DFT results

Task: estimate the PBEsol+DMFT result for a (100)-oriented surface of Hf$_4$VN$_4$ (No. 87) (d$_{slab}$ = 6.9 Å).
Answer: max. long-lived d moment (PM state) 0.597 μ_B, highest instantaneous on-site magnetic moment of the d electrons 1.890 μ_B and quasiparticle mass renormalisation 1.315

Q: What does PBEsol+DMFT give for a (100)-oriented surface of Ni$_2$SnSb (No. 57) (d$_{slab}$ = 7.9 Å)?
A: The max. long-lived d moment (PM state) is 0.100 μ_B, the highest instantaneous on-site magnetic moment of the d electrons is 0.974 μ_B and the quasiparticle mass renormalisation is 1.270.

Q: What does PBEsol+DMFT give for a (100)-oriented surface of Cr$_2$MnZnF$_8$ (No. 12) (d$_{slab}$ = 10.2 Å) (remark: not the ground state)?
A: The max. long-lived d moment (PM state) is 4.931 μ_B and the highest instantaneous on-site magnetic moment of the d electrons is 4.938 μ_B.

Task: estimate the PBEsol+DMFT result for a (010)-oriented surface of YScFe$_2$CGe$_2$ (No. 8) (d$_{slab}$ = 7.7 Å).
Answer: max. long-lived d moment (PM state) 0.851 μ_B, highest instantaneous on-site magnetic moment of the d electrons 1.903 μ_B and quasiparticle mass renormalisation 1.491

Q: What does PBEsol+DMFT give for bromine on the iodine site (site 3 of 3) in NbOI$_3$ (No. 5) (dopant: Br, 16.7%)?
A: The max. long-lived d moment (PM state) is 0.056 μ_B and the highest instantaneous on-site magnetic moment of the d electrons is 1.564 μ_B.

Task: estimate the PBEsol+DMFT result for Na2Fe2OSe2 (I4/mmm).
Answer: max. long-lived d moment (PM state) 3.504 μ_B and highest instantaneous on-site magnetic moment of the d electrons 3.563 μ_B

Task: estimate the PBEsol+DMFT result for ZrTiZnGa (No. 119).
Answer: max. long-lived d moment (PM state) 0.329 μ_B, highest instantaneous on-site magnetic moment of the d electrons 1.683 μ_B and quasiparticle mass renormalisation 1.204

Task: estimate the PBEsol+DMFT result for Sc3CoCu2 (P4/mmm).
Answer: max. long-lived d moment (PM state) 0.331 μ_B, highest instantaneous on-site magnetic moment of the d electrons 1.453 μ_B and quasiparticle mass renormalisation 1.282

Q: What does PBEsol+DMFT give for ruthenium on the iridium site in IrPt$_2$ (No. 164) (substitution level 1/9)?
A: The max. long-lived d moment (PM state) is 0.315 μ_B and the highest instantaneous on-site magnetic moment of the d electrons is 1.624 μ_B.

Task: estimate the PBEsol+DMFT result for a neutral F interstitial in Ca2CrPO7 (Cm) (33-atom cell).
Answer: max. long-lived d moment (PM state) 1.042 μ_B and highest instantaneous on-site magnetic moment of the d electrons 1.824 μ_B

Task: estimate the PBEsol+DMFT result for a 2D sheet of NiV$_2$Se$_6$ (No. 12) (1-layer slab).
Answer: max. long-lived d moment (PM state) 0.118 μ_B, highest instantaneous on-site magnetic moment of the d electrons 1.809 μ_B and quasiparticle mass renormalisation 1.208

Q: What does PBEsol+DMFT give for a (111)-oriented surface of CrCo$_3$ (No. 221) (d$_{slab}$ = 6.0 Å)?
A: The max. long-lived d moment (PM state) is 1.768 μ_B, the highest instantaneous on-site magnetic moment of the d electrons is 2.779 μ_B and the quasiparticle mass renormalisation is 2.092.

Task: estimate the PBEsol+DMFT result for a neutral Te vacancy (site 3 of 4) in Mo3VTe8 (Pmm2) (24-atom cell).
Answer: max. long-lived d moment (PM state) 0.946 μ_B and highest instantaneous on-site magnetic moment of the d electrons 2.123 μ_B

Task: estimate the PBEsol+DMFT result for Ru substituting for Co (site 3 of 4) in Ir3Co4 (R3m) (25% Ru).
Answer: max. long-lived d moment (PM state) 0.717 μ_B and highest instantaneous on-site magnetic moment of the d electrons 1.631 μ_B

Task: estimate the PBEsol+DMFT result for a (110)-oriented surface of VMnRuZn (No. 216) (d$_{slab}$ = 8.3 Å).
Answer: max. long-lived d moment (PM state) 3.568 μ_B and highest instantaneous on-site magnetic moment of the d electrons 3.701 μ_B

Q: What does PBEsol+DMFT give for a thin (0001)-oriented layer of Pt$_2$Au (~14 Å thick ({111} of the parent cubic lattice), outermost Pt replaced by Ni)?
A: The max. long-lived d moment (PM state) is 0.878 μ_B, the highest instantaneous on-site magnetic moment of the d electrons is 1.042 μ_B and the quasiparticle mass renormalisation is 9.514.